formula & symmetry & functional & net magnetization [Bohr magnetons per atom] \\
\hline
MgPtGa & F-43m & PBEsol & 0.00 \\
BiThPo & #62 & r²SCAN+rVV10 & 0.00 \\
AlLu3 & #189 & PBE & 0.00 \\
LaGa4 & I4/mmm & r²SCAN+rVV10 & 0.00 \\
RbWO3 & Pm-3m & r2SCAN & 0.00 \\
LiY2Zn2 & P4/mbm & r2SCAN & 0.06 \\
SnCa2Sr2S5 & #5 & r2SCAN & 0.00 \\
Al2ScBC2O2 & #164 & r2SCAN & 0.00 \\
CdSb2Br2 & R-3m & r²SCAN+rVV10 & 0.00 \\
IrSrAs & #198 & r²SCAN+rVV10 & 0.00 \\
OsTcWSc & #216 & r2SCAN & 0.00 \\
AlCaB4 & #191 & r2SCAN & 0.00 \\